Simulation summary

crystal & case & theory & remark & result \\
\hline
3C-GaP & point defect As$_\text{Ga}$, total magnetic moment 0 μB for q = +2 and 1 μB for q = +1 & HISS & the same atoms are lower as another defect; this method missed its lab check & E(+2/+1) - E$_{VBM}$ 1.05 eV; E$_{CBM}$ - E(+2/+1) 1.49 eV \\
baddeleyite (ZrO$_2$) & nearest-neighbor Sc$_\text{Zr}$–Nb$_\text{Zr}$ pair, charge -1, spin 1/2, about C1 symmetry, nucleus: O with 1 Nb at 1.96 Å, 1 Sc at 2.11 Å and 1 Zr at 2.12 Å, 1.96 Å from the atom with the most spin & HSE06 hybrid DFT & - & isotropic hyperfine interaction with the oxygen-17 nucleus 4.02 MHz; ¹⁷O dipolar hyperfine coupling T (A∥ = a$_{iso}$ + 2T) -4.66 MHz; e²qQ/h for ¹⁷O 1.67 MHz; EFG asymmetry (V$_{xx}$ − V$_{yy}$)/V$_{zz}$ 0.41; net spin within the atom's Voronoi cell 0.027 electrons; site-projected net spin of s character (PAW sphere) -0.001 electrons \\
bare a-Al$_2$O$_3$ & etch step (*Br)(*O)(*OH)2AlBr2 → the surface without it + AlBr3(g) (AlBr3 leaving; once the site has reacted with 3 HBr), at the Al that starts bonded to O at 1.86, O at 1.92, O at 1.96, Br at 2.42, Br at 2.60 and Br at 2.65 Å, whose 1.92 Å bond breaks, whose 1.86 Å bond breaks, whose 1.96 Å bond breaks, 1.11 nm² cell & HSE06-D3(BJ)//r2SCAN+rVV10 & not checked against measurements; one patch of a glass that a learned potential made & reaction energy to separated products 2.94 eV \\
Mo(100) with one Mo atom 3.0 Å below the surface replaced by Ni & - & rev-vdW-DF2 & this method missed its lab check on pure metals & E$_f$(Ni_Mo) referenced to solid Mo and FM bulk Ni 0.90 eV \\
alpha-cristobalite SiO$_2$ (101) surface carrying 4.9 × 10¹⁴ single silanols/cm² & band of the symmetric C-H stretch of CH3 bonded to Al (4 modes per cell) at the reacting site after the step O-SiMe3* + Al2Me6 → O-Al2Me5* + SiMe4 (earlier: SiMe3(NMe2) binds at O-H and loses NMe2 as HNMe2), 1.6 nm² per periodic cell & DFT (PBEsol) & not checked against measurements; the product may have lower forms; rough, from few k-points & sum of the two in-plane components of the infrared intensity per cell 61 km/mol \\
a-In-Zn-O (cation ratio In:Zn = 1:5) & Zn atom (bonded to 4 O; 3.75 Å from the defect) at interstitial H (charge -1; as H on metal; nearest metals In at 1.8 Å, Zn at 1.8 Å, Zn at 2.8 Å, Zn at 2.9 Å and Zn at 3.0 Å) & HSE06 on r2SCAN geometries & such values missed their lab check; a learned potential made the glass; usually not the lowest form at this charge & ⁶⁷Zn NQCC (C_Q) -21.4 MHz \\
adatom of F on free-standing puckered monolayer GeSe & - & r2SCAN+rVV10 & not checked against measurements & binding energy of the free neutral atom to the sheet (positive if bound) 3.41 eV \\
a-In-Ga-O (cation ratio In:Ga = 1:2) & O atom (bonded to 1 In and 2 Ga; 2.69 Å from the defect) at interstitial H (charge -1; as H on metal; nearest metals Ga at 1.5 Å, Ga at 1.9 Å, Ga at 2.8 Å, In at 3.0 Å and Ga at 3.1 Å) & LAK on r2SCAN geometries & such values missed their lab check; a learned potential made the glass; usually not the lowest form at this charge & NQCC C_Q for ¹⁷O 4.89 MHz \\